Calculated properties

According to r2SCAN, Nb3PSe3 [P63/m] has an E_f of -1.05 eV per atom.
At the r2SCAN level, BaIr6Al12 [R-3m] shows an E_f of -0.81 eV per atom.
According to r2SCAN+U, AlCoLi4O6 [C2, no. 5] has an E_f of -2.09 eV per atom.
According to r2SCAN, ZnTa3 [P4/mmm, no. 123] has an E_f of 0.00 eV per atom.
According to r2SCAN+rVV10, RhNaCs2Br6 [P-3m1, no. 164] has an E_f of -1.44 eV per atom.
At the r2SCAN level, AuCu4Th [F-43m, no. 216] shows an E_f of -0.30 eV per atom.
According to r2SCAN, Hf3Ni4Si2 [P-62m] has an E_f of -0.70 eV per atom.
At the r2SCAN+U+rVV10 level, VCs2I2Cl4 [Immm, no. 71] shows an E_f of -1.56 eV per atom.
At the r2SCAN level, NiLaGeSi [Cmcm, no. 63] shows an E_f of -0.85 eV per atom.
At the r2SCAN level, Ta2Pd9Te [P4/mmm] shows an E_f of -0.39 eV per atom.
According to r2SCAN, Ti3PdSe6 [R-3, no. 148] has an E_f of -1.17 eV per atom.
According to r2SCAN, RuCa3C4 [C2/m, no. 12] has an E_f of -0.17 eV per atom.
According to r2SCAN, MgPd5Zn4 [P4/mmm] has an E_f of -0.62 eV per atom.
According to r2SCAN+rVV10, Cr3Tl2Te6 [C2/m, no. 12] has an E_f of -0.41 eV per atom.
According to r2SCAN+rVV10, InHg2KS4 [I222, no. 23] has an E_f of -0.69 eV per atom.
At the r2SCAN+rVV10 level, ZnC [P-3m1, no. 164] shows an E_f of 0.09 eV per atom.
At the r2SCAN level, Sn4IrMg [I4/mcm, no. 140] shows an E_f of -0.14 eV per atom.
According to r2SCAN, Ga2Ir2Ca [I4/mmm, no. 139] has an E_f of -0.61 eV per atom.
At the r2SCAN level, Nb2ZnSe4 [C2/m, no. 12] shows an E_f of -0.88 eV per atom.
At the r2SCAN level, AgYBaF6 [P-31c, no. 163] shows an E_f of -3.54 eV per atom.
At the r2SCAN level, antiferroelectric lead magnesium tungstate shows an E_f of -2.10 eV per atom.
According to r2SCAN, InAu2Tb2 [P4/mbm, no. 127] has an E_f of -0.93 eV per atom.
At the r2SCAN level, Al2ZnCu2 [Pmmn, no. 59] shows an E_f of -0.18 eV per atom.
According to r2SCAN, GaZr3P [Cmcm, no. 63] has an E_f of -0.93 eV per atom.